Calculated properties

Task: estimate the r2SCAN+SOC result for Rb2PdF5 (P4/mmm, no. 123) (-2.4% biaxial strain in the (100) plane).
Answer: density of states within about 0.2 eV of the Fermi level 0.061 states/eV per atom, energy relative to the unstrained cell 6.417 meV/atom and mean in-plane stress, positive in tension -2.345 GPa

Task: estimate the DFT (PBEsol) result for SrYZn (I4/mmm, no. 139) (remark: doubtful).
Answer: resistivity from phonons at 300 K (in the basal plane) 173.5 μΩ cm, resistivity from phonons at 300 K (along c) 764.5 μΩ cm, electron-phonon coupling constant λ 1.372 and electrons' mean free path at 300 K 1.405 nm